First-principles data

CoAl2 [P-3m1] was studied in SevenNet-0 (machine-learned potential), where its C44 equals 30.44 GPa, its Poisson's ratio (Voigt–Reuss–Hill average) equals 0.419, its longitudinal sound velocity vl (polycrystalline) equals 6.820 km/s, its speed of sound (shear waves, polycrystal) equals 2.543 km/s and its Debye temperature from elastic constants equals 359.4 K.

As measured, AuAl2 (CaF2 type, Fm-3m) has a Debye temperature of 297 K (calorimetric, from 1.4-4.2 K heat capacity, low-temperature calorimetry). AuAl2 [P-3m1, trigonal] was studied in PET-OMat-S (machine-learned potential), where its C44 equals 58.87 GPa, its Poisson's ratio (Voigt–Reuss–Hill average) equals 0.314, its longitudinal sound velocity vl (polycrystalline) equals 4.332 km/s, its speed of sound (shear waves, polycrystal) equals 2.257 km/s and its Debye temperature from elastic constants equals 291.6 K.